Calculated properties

Q: What does DFT-HSE06 give for Lu₂(CN₂)₃ (R32)?
A: The calculated min. direct gap is 4.99 eV.

Q: What does DFT-PBE give for Li2AuGa (F-43m)?
A: The total magnetic moment per atom is 0.00 μ_B/atom.

Task: estimate the DFT-r2SCAN result for CsRh₃Pb₅ (P6/mmm).
Answer: total magnetic moment per atom 0.00 μ_B/atom

Q: What does DFT-r2SCAN give for LiGaSe2 (Pna21)?
A: The shear modulus is 19.4 GPa and the Young's modulus (Y) is 50 GPa.

Task: estimate the DFT-r2SCAN result for K₂NaCuH₆ (I4/mmm).
Answer: ρ 2.00 g/cc, energy above the convex hull of competing phases 96 meV per atom and crystal binding energy relative to isolated atoms 2.17 eV atom⁻¹

Task: estimate the DFT-r2SCAN result for CeZr₂O₆ (P4₂/nmc).
Answer: atomic volume 11.9 Å3/atom

Task: estimate the r2SCAN+rVV10 result for La2SbI2 (R-3m).
Answer: formation energy -1.65 eV atom⁻¹

Q: What does DFT-r2SCAN give for Cu₃Ge₄ReO₁₂ (R3̄)?
A: The largest atom-resolved magnetic moment is 1.24 μ_B and the μ0M is 0.00 T.

Task: estimate the r2SCANh result for NaLaS₂ (I4₁/amd).
Answer: calculated min. direct gap 3.39 eV, ρ 3.68 g/cc and energy above the convex hull of competing phases -59 meV per atom

Task: estimate the a learned potential, which relaxed it where DFT didn't result for TiMoN2 (P-6m2).
Answer: V (MLIP-relaxed) 9.70 Å3/atom, energy of formation from structural optimisation using only a machine-learning force field -1.044 eV atom⁻¹ and energy above hull after MLIP-only relaxation 78 meV per atom

Q: What does DFT-r2SCAN give for CsPd₂As₂ (I4/mmm)?
A: The total magnetic moment per atom is 0.00 μ_B/atom.

Task: estimate the DFT-r2SCAN result for LiNbCo₂H₆ (Fm3̄m).
Answer: total magnetic moment per atom 0.12 μ_B/atom

Task: estimate the DFT-r2SCAN result for Li2Cu(CN)3 (R3m).
Answer: total magnetic moment per atom 0.00 μ_B/atom

Q: What does DFT-r2SCAN give for orthorhombic UB₂C?
A: The ρ is 10.20 g/cc, the energy above the convex hull of competing phases is -6 meV per atom, the crystal binding energy relative to isolated atoms is 6.86 eV atom⁻¹ and the DOS(EF) is 0.43 per eV per atom.

Q: What does r2SCAN+rVV10 give for LuOBr (Pmmn)?
A: The formation energy is -3.14 eV atom⁻¹.

Task: estimate the DFT-PBE result for KNaO (P6̄2m).
Answer: atomic volume 16.9 Å3/atom

Task: estimate the DFT-r2SCAN result for Be2Al2O5 (C2221).
Answer: ρ 3.53 g/cc, energy above the convex hull of competing phases 150 meV per atom and crystal binding energy relative to isolated atoms 6.25 eV atom⁻¹

Task: estimate the DFT-r2SCAN result for Cs3MnBr5 (Cmcm).
Answer: total magnetic moment per atom 0.00 μ_B/atom

Task: estimate the DFT-r2SCAN result for TiVC₂ (Fd3̄m).
Answer: formation energy -0.77 eV atom⁻¹

Task: estimate the DFT-HSE06 result for NaLuAu2Cl6 (P-1).
Answer: calculated min. direct gap 3.59 eV

Q: What does r2SCAN+rVV10 give for NaSn₂P₂ (R3̄m)?
A: The formation energy is -0.30 eV atom⁻¹.

Task: estimate the DFT-r2SCAN result for LaIr₄B (P6/mmm) (ISPIN = 1).
Answer: atomic volume 15.9 Å3/atom

Task: estimate the DFT-PBE result for KNbSe₂ (P6₃/mmc).
Answer: ρ 5.18 g/cc, energy above the convex hull of competing phases 29 meV per atom and crystal binding energy relative to isolated atoms 4.28 eV atom⁻¹

Q: What does DFT-HSE06 give for Sr2LaTaO6 (P21/c)?
A: The calculated bandgap is 5.32 eV.

Task: estimate the DFT-PBE result for Ba₂PdWO₆ (Fm3̄m).
Answer: atomic volume 14.4 Å3/atom

Task: estimate the DFT-PBE result for La₃Eu₄Rh₄Te₅ (R3̄m).
Answer: largest atom-resolved magnetic moment 6.81 μ_B, μ0M 0.68 T, magnitude of the spin polarisation of the Fermi-level density of states 50 % and E(lowest non-FM order) − E(FM) 0.0 meV per magnetic atom

Q: What does DFT-r2SCAN give for La2Cr2O3S2 (I4/mmm)?
A: The total magnetic moment per atom is 0.00 μ_B/atom.

Q: What does HSEsol give for Cs₂AgInBr₆ (I4̄2m)?
A: The total magnetic moment per atom is 0.00 μ_B/atom.

Q: What does DFT-r2SCAN give for Li3Zn2B2O5(BO3) (Cm)?
A: The energy above the convex hull of competing phases is 38 meV per atom.

Q: What does r2SCAN+U give for Mn4CrO8 (Cm)?
A: The atomic volume is 10.5 Å3/atom.

Task: estimate the r2SCAN+U result for NaMnFeF₇ (Cc).
Answer: ρ 3.16 g/cc and energy above the convex hull of competing phases 39 meV per atom

Q: What does DFT-r2SCAN give for Sr₂Mn₂As₂O (P2₁/m)?
A: The formation energy is -1.46 eV atom⁻¹.